DFT results

## one Ar atom on free-standing monolayer 1H-MoS2 with two neighbouring S vacancies in the upper face, in its physisorption well on the upper side
HSE06-D3(BJ) on r2SCAN+rVV10 geometries results
calculated E_LUMO − E_HOMO at Γ (79 sheet atoms per periodic cell): 1.47 eV

## dissociation of an isolated AlCl(PH3) molecule into Al(PH3) and Cl⁻ upon capture of a free electron
B2GP-PLYP-D3(BJ)//ωB97X-D3(BJ) results
remark: not checked against measurements
thermochemical threshold at 0 K: 1.46 eV

## amorphous TiO2, reaction Ti-O + HF → Ti-F + H-O of one molecule with one Ti-O bond, at one 1.95 Å bond picked as typical, with the attacked Ti bonded to 6 O, and the leaving O to 3 Ti at angles of 107° and 135° to the bond
PBE0-D3(BJ) on r2SCAN+rVV10 geometries results
remark: a learned potential made the glass
calculated band gap Eg at Γ of the pristine host (no molecule present): 4.96 eV

## clean α-Al2O3(0001) slab, surface O atom (bonded to 3 Al, and to Mo of the adsorbate; 0.2 Å below the adsorbate-free surface's top heavy atom) beside the adsorbed product of the step MoF6 → MoF5* + F*, coverage 0.73 per nm²
r2SCAN+rVV10 results
remark: the product may have lower forms
minimum O–Al bond length: 1.83 Å
largest bond length d(O–Al): 1.99 Å
O–Mo bond length to the adsorbate: 2.04 Å

## o-HfO2 (space group Pca2_1), hafnium vacancy (VHf), charge -3, spin 1/2, about C1 symmetry, nucleus: O with 4 Hf at 2.16 to 2.27 Å and 1 O at 2.20 Å, 2.2 Å from the atom with the most spin
r2SCAN on HSE06 geometries results
remark: this charge is never the stable one; the electron may be partly the host's own; in a test radical the isotropic part was over 25% off the all-electron value
isotropic ¹⁷O HFCC: -59.9 MHz
axial component of the ¹⁷O hyperfine tensor, (A∥ − A_iso)/2: -31.9 MHz

## polar orthorhombic (Pca21) Hf0.5Zr0.5O2 with Ca on 3.12% of the cation sites and compensating vacancies on 1.56% of the O sites, (111) film at +2% biaxial strain, one quasi-random Zr16Hf15CaO63 cell, uniform polarization reversal with the polar and spacer layers swapping roles
HSE06 on r2SCAN+rVV10 geometries results
remark: not checked against measurements; may be too low, as this method's own top may lie elsewhere; another path to the same state is lower
polarization reversal barrier: 36.7 meV per formula unit

## NiSi (space group Pnma), aluminum diffusion via vacancies, on Si's site, paired with a vacancy of Si, axes b < a < c
PBEsol on r2SCAN geometries results
remark: not checked against measurements
Eb(solute–vacancy), with Eb > 0 for attraction: -0.04 eV

## m-phase HfO2(010) film between TiN(001) contacts with 3.7 added oxygen atoms per square nanometer, Hf atom (bonded to 1 N at 1.99 Å and 5 O at 2.04 to 2.36 Å; bonded to the added N; 3.0 Å into the monoclinic HfO2(010) from the electrode's outer plane) at interstitial N (1.7 Å into the monoclinic HfO2(010) from the electrode's outer plane) in a stack
LAK ΔSCF on r2SCAN geometries results
remark: atoms' shifts narrowly missed their lab check; one small model of the interface; includes a wider rearrangement of the stack; the frozen core made Hf's shifts 21% too large in test molecules
Hf 4f CLS vs. the same atom with the defect absent: -1.07 eV

## thermal ALD of Ir on Ir(111) from Ir(MeCp)(chd), then O2, doses: 10 Pa for 2 s then 100 Pa for 10 s, with 5 s purges, chd: 1,3-cyclohexadiene
a mean-field microkinetic model on rev-vdW-DF2 (worse than guessing on published processes) results
remark: this model missed its lab check; the model has no sink for the precursor's carbon, so any that stays limits growth; no growth of Ir, with solid C favoured; that may be false, as this functional puts deposition too far uphill
net Ir atom uptake per ALD cycle at 100 °C: 0.00 atoms/nm²

## α-quartz SiO2 (space group P3_221), vanadium substituting for silicon, net spin 1 μB at charge 0 and 2 μB at charge -1
DFT-HSE06 results
mass-weighted structural difference ΔQ = (Σ mi ΔR_i²)^½ between charge states 0 and -1: 1.98 amu^½ Å
peak atomic displacement for the 0/-1 charge-state pair: 0.14 Å

## gas-phase dissociative electron attachment e⁻ + GeHMeCl → GeMeCl + H⁻
ωB97M-V//ωB97X-D3(BJ) results
remark: not checked against measurements
thermochemical threshold at 0 K: 1.01 eV

## Rh2Y3Si3 (space group Cmcm), r2SCAN structure, axes a < b < c
r2SCAN + spin-orbit coupling results
vF (Fermi-surface average): 2.95 ×10⁵ m/s